Calculated properties

Task: estimate the DD-r²SCAN result for tin replacing yttrium (SnY) in cubic Y2O3 in No. 206 (6-fold O-coordinated Y site, mean distance 2.28 Å, total magnetic moment 1 μB for q = 0 and 0 μB for q = -1) (remark: one charge is never the lowest (negative U); such values missed their lab check).
Answer: emission bandwidth at 0 K for electron capture by a center of charge 0 0.56 eV

Q: What does HSE06 on r²SCAN geometries give for a Ga atom (bonded to 4 O; 2.98 Å from the defect) at an O vacancy (charge 0; the missing O was bonded to 3 Ga; nearest metals Ga at 1.3 Å, Ga at 1.4 Å, Ga at 3.0 Å, Ga at 3.2 Å and Ga at 3.5 Å) in a-Ga-Zn-O (cation ratio Ga:Zn = 5:1) (remark: such values missed their lab check; a learned potential made the glass; includes a lasting rearrangement of the glass)?
A: The ⁷¹Ga quadrupolar coupling constant C_Q is 16.5 MHz.

Q: What does ωB97M-V/SMD//B3LYP-D4 with 12 explicit outer waters and a learned potential's vibrations give for the aqueous conversion of [Sc(C2H7O7P2)(H2O)6]²⁺ (square antiprismatic, singlet, ligand bound by 2 phosphoryl O, protonated at alcohol O and phosphoryl O ×3) to [Sc(C2H7O7P2)(H2O)7]²⁺ (square antiprismatic, singlet, ligand bound by 1 phosphoryl O, protonated at alcohol O and phosphoryl O ×3) (balanced by liquid water; ligand, in any protonation state: 1-hydroxyethane-1,1-diphosphonate) (remark: not checked against measurements; unsure by about 10 kJ/mol)?
A: The ΔG° at 25 °C is 35.0 kJ mol⁻¹.

Q: What does LC-ωPBE-D3(BJ)/SMD//B3LYP-D4 give for aqueous-phase scission of the germanium–silicon bond in Ge(SiH3)(OH)2-SiH3 (a molecular model for SiGe) by HF (without additional explicit water molecules, etchant 1 mol L⁻¹, direct path (no adduct)) (remark: this method missed its lab check)?
A: The Gibbs free energy of association of the separated reactants into the reactant complex at 25 °C is -2.6 kJ mol⁻¹, the ΔG‡ relative to separated reactants (Ge-F forming, Ge-Si breaking, H transfer, 25 °C) is 180.0 kJ mol⁻¹ and the Gibbs free energy change from the separated reactants to the product complex at 25 °C is -41.2 kJ mol⁻¹.